Computed values

At the r2SCAN+rVV10 level, a surface Zn atom (bonded to 4 O; 1.3 Å below the adsorbate-free surface's top heavy atom; one of 3 alike) beside intact adsorbed Si2H6 on ZnO(0001) (wurtzite, hydroxylated, 5.6 bridging OH/nm²) (coverage = 0.92/nm2) (remark: the slab has an unscreened polarization field; at best metastable, as a reacted form is lower; a bond of the surface opens) shows a shortest bond length Zn-O of 1.96 Å and a longest bond length Zn-O of 2.07 Å.